HF decomposition (HF* → F* + H*) over O-modified Rh(111) with 11.9 O adatoms per nm², 1.01 nm² surface supercell
functional: harmonic transition-state theory on rev-vdW-DF2
remark: this method missed its lab check on clean surfaces' barriers
base-10 logarithm of the forward reaction rate constant in s⁻¹ at 200 °C: 1.3
base-10 logarithm of the forward reaction rate constant in s⁻¹ at 300 °C: 3.1
base-10 logarithm of the forward reaction rate constant in s⁻¹ at 400 °C: 4.3
log10 kb (s⁻¹ per site, unit coverages) at 300 °C: 10.1
log10 of the reactive sticking coefficient at 300 °C, neglecting site blocking by the layer: -9.9

Si dangling bond (backed by three C) with added H near the interface of nitrided SiO2 on the polar faces of 4H-SiC, 0.7 Å into the 4H-SiC from interface 1, the Si face, (0001), of 4H-SiC against nitrided SiO2
functional: HSE06
remark: one site in one model; a lower structure may be missing; this method missed its lab check
binding energy (positive if bound) relative to interstitial H 4.9 Å into the 4H-SiC (Fermi level at the VBM of 4H-SiC): 0.66 eV
binding energy (positive if bound) relative to interstitial H 4.9 Å into the 4H-SiC (Fermi level at mid-gap of 4H-SiC): 3.77 eV
binding energy (positive if bound) relative to interstitial H 4.9 Å into the 4H-SiC (Fermi level at the CBM of 4H-SiC): 2.33 eV

bare C54-TiSi2(001), surface Ti atom (bonded to 8 Si, and to Cl of the adsorbate; level with the adsorbate-free surface's top heavy atom) beside intact adsorbed SiMe3Cl, coverage 0.64 per nm²
functional: r²SCAN ΔSCF on r²SCAN+rVV10 geometries
remark: its lab check passed, but had no case like this; the thin slab distorts; the surface is metastable, as it has a lower form; at best metastable, as a reacted form is lower
Ti 2p3/2 binding energy shift relative to the substrate peak: 0.56 eV
initial-state contribution to the Ti 2p3/2 core-level shift relative to the substrate peak: 0.94 eV
Ti 2p3/2 final-state shift vs. the substrate line: -0.38 eV

isolated neutral Li–Y atom pair, lowest-energy state found, with respect to the isolated atoms
functional: scalar-relativistic ωB97M-V
remark: not checked against measurements
interaction energy at a separation of 0.1 Å: 8118.5 eV
interaction energy at a separation of 0.125 Å: 5621.6 eV
interaction energy at a separation of 0.15 Å: 4068.4 eV
interaction energy at a separation of 0.2 Å: 2353.3 eV
interaction energy at a separation of 0.25 Å: 1513.8 eV
interaction energy at a separation of 0.3 Å: 1048.7 eV

the reaction CHCO* → CHC* + O* on Cu(111)
functional: harmonic transition-state theory on rev-vdW-DF2
remark: this method missed its lab check on barriers
base-10 logarithm of the forward reaction rate constant in s⁻¹ at 200 °C: -12.1
base-10 logarithm of the forward reaction rate constant in s⁻¹ at 300 °C: -8.0
base-10 logarithm of the forward reaction rate constant in s⁻¹ at 400 °C: -5.0
log10 kb (s⁻¹ per site, unit coverages) at 300 °C: 1.4

CH3CHO adsorbed on Ni-terminated δ-Ni2Si(100) (axes b < a < c)
functional: detailed balance with unit sticking on rev-vdW-DF2
remark: this method missed its lab check on binding energies
log10 k_des(200 °C) in s⁻¹: 7.1
log10 k_des(300 °C) in s⁻¹: 8.7
log10 k_des(400 °C) in s⁻¹: 9.7

oxygen vacancy in amorphous In–Ga–Zn–O (In:Ga:Zn = 3:2:1), model 5 (174 atoms/cell), Fermi level at EC, reservoir ½O2
functional: HSE06 (relaxed in HSE06)
remark: a learned potential made the glass; not checked against measurements
sum of the lowest formation energy and the long-range migration barrier, charge +2: 3.51 eV

bare (-111) surface of monoclinic ZrO2, Si atom (in Cl4Si2; bonded to 2 Cl and Si, and to O of the surface; one of 2 alike) of reacted Si2Cl6 (split into Cl4Si2 (on O and Zr) and 2 × Cl (on Zr)), at a coverage of 0.75/nm²
functional: HSE06 ΔSCF on r²SCAN+rVV10 geometries
remark: not checked against measurements; other products may be lower
BE(Si 2p3/2) − BE(Si 2p3/2, Si bonded to 3 Cl and Si in Si2Cl6 gas): -1.34 eV

Al monomer on Au(111)
functional: RPBE
remark: the same calculation in r2SCAN+rVV10 missed its lab check on metal adatoms
adatom binding energy relative to the free atom (negative = bound): -2.884 eV

gaseous ZnMe(SMe), name: (methanethiolato)(methyl)zinc
functional: ωB97X-D3(BJ)
Hirshfeld charge q(Zn): 0.48 e
Hirshfeld charge of the methyl ligand: -0.21 e
Hirshfeld charge on the methanethiolato ligand: -0.26 e

clean NiSi(010) surface (indexed in Pnma with b as the shortest axis), O atom (bonded to H and C, and to Si of the surface) of intact adsorbed MeOH, at a coverage of 0.89/nm²
functional: r²SCAN on r²SCAN+rVV10 geometries
remark: the thin slab distorts; the surface is metastable, as it has a lower form
Bader charge on O in the ground state: -1.34 e
Bader charge on O in the core-hole state, including the charge of the hole: -0.86 e
Bader electron gain ΔN of the adsorbate in response to core ionization (overestimates the transferred charge): 0.49

non-crystalline InGaZnO4, O atom (neighbours Zn at 1.99 Å (which has 4 O), In at 2.15 Å (4 O), In at 2.18 Å (5 O), In at 2.34 Å (6 O); 1.94 Å from the defect) at an O vacancy (charge +2; the missing O was bonded to 2 In and 2 Zn; nearest metals Zn at 2.0 Å, In at 2.2 Å, In at 2.5 Å, Zn at 2.6 Å and Ga at 3.1 Å)
functional: r²SCAN with a full core hole
remark: such values missed their lab check; a learned potential made the glass; includes a lasting rearrangement of the glass
change in oxygen K-edge X-ray absorption onset energy from that of the same atom without the defect: -0.12 eV
O K-edge XANES centroid shift (same atom, with defect minus without): -0.15 eV